Simulation summary

| compound | functional | remark | result |
|---|---|---|---|
| Ag(111) on LaInO3(100) (orthorhombic perovskite structure) | r2SCAN+rVV10 | this method failed a lab check: a work of adhesion's change between two substrates | ideal work of separation 1.00 J/m^2; metal–substrate work of adhesion W$_{a}$ (not exceeding 2σ_metal) 1.00 J/m^2; Young–Dupré contact angle 101 deg |
| SrZrO$_{3}$(010) (Pnma)/Te(10$\bar{1}$0) (P3$_{1}$21) interface | r2SCAN+rVV10 | - | ideal work of separation 0.468 J/m^2; shortest distance across the interface 2.07 Å; interface dipole (ID) -1.51 eV |
| Fm-3m Rh2P(111) on Fm-3m Cu(111) | r2SCAN+rVV10 | - | ideal work of separation 2.69 J/m^2; shortest distance across the interface 2.44 Å; contact potential -0.250 eV |
| Fm-3m ScSb(100) on P63/mmc AgCoO2(10-10) | r2SCAN+rVV10 | this method failed a lab check: work of separation | ideal work of separation 1.68 J/m^2 |
| Ir(111) (Fm$\bar{3}$m)/InS(010) (Pnnm) interface, coincidence cell 2 | r2SCAN+rVV10 | this method failed a lab check: work of separation | ideal work of separation 2.20 J/m^2 |
| 4H SiC(0001)B/Cu$_{2}$O(111) (Pn$\bar{3}$m) interface, coincidence cell 2 | r2SCAN+rVV10 | - | ideal work of separation 2.79 J/m^2; shortest distance across the interface 1.90 Å |
| Ag(111) on WC-ended W2C(110) (ζ-Fe2N structure) | r2SCAN+rVV10 | - | ideal work of separation 2.37 J/m^2; metal–substrate work of adhesion W$_{a}$ (not exceeding 2σ_metal) 2.37 J/m^2; Young–Dupré contact angle 23.7 deg; interfacial separation 1.86 Å |
| Pt(100) (Fm$\bar{3}$m)/Pb$_{2}$OClF(010) (Cmme) interface | r2SCAN+rVV10 | this method failed a lab check: work of separation | ideal work of separation 1.01 J/m^2 |
| KErTe$_{2}$(0001) (R$\bar{3}$m)/RbTmO$_{2}$(10$\bar{1}$4) (R$\bar{3}$m) interface | r2SCAN+rVV10 | - | ideal work of separation 0.464 J/m^2; shortest distance across the interface 2.55 Å; interface dipole (ID) -0.687 eV |
| SrMg$_{2}$Bi$_{2}$(10$\bar{1}$1) (P$\bar{3}$m1)/CaBr$_{2}$(100) (Pnnm) interface, coincidence cell 3 | r2SCAN+rVV10 | - | ideal work of separation 0.357 J/m^2; shortest distance across the interface 2.57 Å; interface dipole (ID) -0.956 eV |
| I-42d AgInTe2(110) on P21/m ZrSe3(001) | r2SCAN+rVV10 | - | ideal work of separation 0.214 J/m^2; shortest distance across the interface 3.74 Å; interface dipole (ID) 0.0292 eV |
| NiAl(111) (Pm$\bar{3}$m)/Si$_{2}$N$_{2}$O(110) (Cmc2$_{1}$) interface, coincidence cell 2 | r2SCAN+rVV10 | this method failed a lab check: work of separation | ideal work of separation 2.42 J/m^2 |